## HfTi2C (Cmmm), neutral titanium vacancy, 36-atom cell, from the pure elements
DFT-PBEsol results
formation energy E_f: 4.08 eV

## CaPtGe (P31m), neutral platinum vacancy (next to 3 Ca and 6 Ge), 27-atom cell, from the pure elements
DFT-HSE06 results
remark: doubtful: it includes the strain energy of another functional's geometry
formation energy E_f: 2.77 eV

## NbPdGe (P-62m), neutral Nb vacancy, 27-atom cell, from the pure elements
DFT-r2SCAN results
formation energy E_f: 1.01 eV

## BaYB12 (P4/mmm), neutral boron vacancy (site 1 of 3), 28-atom cell, from the pure elements
DFT-HSE06 results
remark: doubtful: it includes the strain energy of another functional's geometry
formation energy E_f: 4.67 eV

## Cr2Ir (Fd-3m), neutral Ir vacancy, 24-atom cell, Ir-rich
DFT-HSE06 results
remark: doubtful: it includes the strain energy of another functional's geometry
formation energy E_f: 4.57 eV

## In2Ga5P2As5 (Imm2), neutral indium vacancy (next to 4 As), 28-atom cell, from the pure elements
r2SCAN+SOC results
remark: doubtful: it includes the strain energy of another functional's geometry
formation energy E_f: 3.50 eV

## Na3B20 (Cmmm), neutral boron vacancy (site 4 of 6), 46-atom cell, B-rich
DFT-HSE06 results
remark: doubtful: it includes the strain energy of another functional's geometry
formation energy E_f: 3.58 eV

## K3AuSe2 (R-3c), neutral Au vacancy, 24-atom cell, from the pure elements
DFT-PBEsol results
formation energy E_f: 1.68 eV

## Mg4PdAg2 (R-3m), neutral magnesium-on-palladium antisite, 28-atom cell, from the pure elements
TPSS results
remark: doubtful: it includes the strain energy of another functional's geometry
formation energy E_f: 1.49 eV

## Zn2SnAs3 (Cc), neutral Zn vacancy (site 1 of 2), 36-atom cell, from the pure elements
DFT-r2SCAN results
formation energy E_f: 0.71 eV

## MgAu5Bi (P4/mmm), neutral gold-on-bismuth antisite, 28-atom cell, from the pure elements
optB88-vdW results
remark: doubtful: it includes the strain energy of another functional's geometry
formation energy E_f: 0.22 eV

## CaBi2O6 (P42/mnm), neutral oxygen vacancy (site 1 of 2), 36-atom cell, from the pure elements
DFT-r2SCAN results
formation energy E_f: 1.36 eV